Q: What does harmonic transition-state theory on RPBE//rev-vdW-DF2 give for *W(C2H5)F3 → *W(C2H5)F2 + *F over W(110)?
A: The log10 of the forward rate coefficient in s⁻¹ at 200 °C is 5.5, the log10 of the forward rate coefficient in s⁻¹ at 300 °C is 6.8, the log10 of the forward rate coefficient in s⁻¹ at 400 °C is 7.8 and the base-10 logarithm of the per-site reverse rate constant in s⁻¹ at 300 °C and unit coverages is 4.5.

Q: What does RPBE//r²SCAN+rVV10 give for the reaction H* + H* → H2(g) (recombinative desorption) at two neighbouring top atoms (Ga-H and Ga-H) on H-covered GaN(0001), with one In atom in the nearest like top site that isn't bonded to the site (H on three top atoms in four, 1.05 nm² cell) (remark: not checked against measurements; a state may be no true minimum)?
A: The reaction energy ΔE before by-product desorption, products adsorbed is 2.04 eV and the E_des (product) is -0.07 eV.

Task: estimate the rev-vdW-DF2 on r²SCAN+rVV10 geometries result for one Kr atom in amorphous Al2O3 (at one cell's lowest site, centred 0.66 Å from the nearest atom of the undisturbed glass, closest contact Kr to O 2.94 Å) (remark: not checked against measurements; a learned potential made the glass; bonds of the glass change).
Answer: insertion energy (from the gas phase, negative when bound) 2.40 eV

Q: What does r²SCAN+rVV10 give for P21/c-phase ZrO2 with 12.5% of cation sites Gd, 6.25% of cation sites Ce and 3.12% of O sites vacant to compensate charge (stress-free, one quasi-random Zr26Gd4Ce2O62 cell)?
A: The effective CN of Gd is 6.7, the average first-shell bond length of Gd is 2.313 Å, the effective CN of Zr is 6.4, the average first-shell bond length of Zr is 2.137 Å, the effective CN of Ce is 6.7 and the average first-shell bond length of Ce is 2.274 Å.

Q: What does ωB97M-V//ωB97X-D3(BJ) give for the gas-phase dissociation MoCp2Me⁺ → MoCpMe⁺ + Cp (remark: not checked against measurements; a ground state's spin is unsure)?
A: The dissociation energy at 0 K is 4.50 eV.

Task: estimate the r2SCAN result for an In atom (with a share of the trapped electrons; neighbours O at 2.15, 2.22 and 2.36 Å; nearest metal Zn at 2.72 Å; 3.9 Å from the defect) at interstitial H (charge -1; as a hydroxyl; nearest metals Zn at 2.5 Å, Zn at 2.5 Å, Zn at 3.2 Å, Ga at 3.6 Å and In at 3.6 Å) in low-density non-crystalline InGaZnO4 (mass density 4.75 g/cm³) (remark: a learned potential made the glass; metals trap two of the electrons, and in HSE06 such forms are almost never as stable as charge +1).
Answer: n_s(defect) − n_s(no defect) within the same atom's sphere 0.24

Task: estimate the ωB97M-V/SMD//B3LYP-D4 result for the intermediate in the aqueous oxidation of the Si-Ge bond of SiF3-GeH3 (a cluster model of SiGe) by HO2⁻ (3 further explicit waters, etchant at 1 mol/L, multistep oxidation; at this point: adduct).
Answer: bond order (Wiberg) of the Si–Ge linkage to the departing fragment 0.84, net atomic charge of the silicon centre from intrinsic atomic orbitals 1.68 e, intrinsic atomic orbital (IAO) charge of the departing germanium 0.11 e and new-bond Si–O Wiberg index 0.56

Q: What does PBEsol + Boltzmann transport with a constant mean free path give for HfNi4P2 [P42/mnm] (r2SCAN structure) (remark: the same calculation in r2SCAN missed its lab check)?
A: The weak-field ordinary Hall coefficient at 295 K with the magnetic field along the a axis is 0.665 ×10⁻¹⁰ m³/C, the low-field ordinary Hall coefficient R_H at 295 K for B ∥ c is 0.492 ×10⁻¹⁰ m³/C and the directionally averaged low-field Hall coefficient R_0 at T = 295 K is 0.607 ×10⁻¹⁰ m³/C.